First-principles data

With DFT-r2SCAN, we obtain for an O vacancy holding one H (charge 0; as H on metal; the missing O was bonded to 1 In, 1 Ga and 1 Zn; nearest metals In at 2.1 Å, Zn at 2.1 Å, Ga at 3.0 Å, Ga at 3.5 Å and Zn at 3.7 Å) in low-density non-crystalline InGaZnO$_{4}$ (mass density 4.75 g/cm³) (remark: not checked against measurements; a learned potential made the glass; this form is never the stable one in HSE06) a standard deviation of the complete electron paramagnetic resonance line shape from hyperfine coupling to indium, gallium and hydrogen nuclei of 728.4 mT, an overall ESR hyperfine broadening from In, Ga and H nuclei (standard deviation σ, single dominant nucleus excluded) of 7.8 mT and a spin participation ratio (as a fraction of a cell of about 170 atoms) of 0.017.
Calculations on an O vacancy holding one H (charge 0; as H on metal; the missing O was bonded to 1 In and 3 Zn; nearest metals Zn at 1.6 Å, In at 2.1 Å, Zn at 2.1 Å, Zn at 2.1 Å and Zn at 3.1 Å) in amorphous In-Zn mixed oxide with a molar In-to-Zn ratio of 1:3 with DFT-r2SCAN (remark: not checked against measurements; a learned potential made the glass; it may ionize in a larger cell; this form is never the stable one in HSE06) yield a standard deviation of the complete electron paramagnetic resonance line shape from hyperfine coupling to indium, gallium and hydrogen nuclei of 92.4 mT, an overall ESR hyperfine broadening from In, Ga and H nuclei (standard deviation σ, single dominant nucleus excluded) of 4.8 mT and a spin participation ratio (as a fraction of a cell of about 150 atoms) of 0.094.
Calculations on an O vacancy with one H 2.7 Å away (charge 0; as H on metal; the missing O was bonded to 2 In and 1 Zn; the metals nearest to the vacant site are In at 1.7 Å, Zn at 2.1 Å, In at 2.2 Å, In at 3.1 Å and Zn at 3.7 Å) in amorphous In-Zn oxide (In:Zn = 1:1) with HSE06 on r²SCAN geometries (remark: not checked against measurements; a learned potential made the glass; this form is never the stable one in HSE06) yield a standard deviation of the complete electron paramagnetic resonance line shape from hyperfine coupling to indium, gallium and hydrogen nuclei of 239.3 mT, an overall ESR hyperfine broadening from In, Ga and H nuclei (standard deviation σ, single dominant nucleus excluded) of 7.4 mT and a spin participation ratio (as a fraction of a cell of about 160 atoms) of 0.036.
With LAK on r²SCAN geometries, we obtain for an O vacancy holding one H (charge 0; as H on metal; the missing O was bonded to 2 Ga and 1 Zn; nearest metals Zn at 1.6 Å, Ga at 1.9 Å, Ga at 2.1 Å, Zn at 3.1 Å and Zn at 3.5 Å) in amorphous Ga-Zn oxide (Ga:Zn = 1:2) (remark: not checked against measurements; a learned potential made the glass; this form is never the stable one in HSE06) a standard deviation of the complete electron paramagnetic resonance line shape from hyperfine coupling to indium, gallium and hydrogen nuclei of 85.6 mT, an overall ESR hyperfine broadening from In, Ga and H nuclei (standard deviation σ, single dominant nucleus excluded) of 5.1 mT and a spin participation ratio (as a fraction of a cell of about 160 atoms) of 0.040.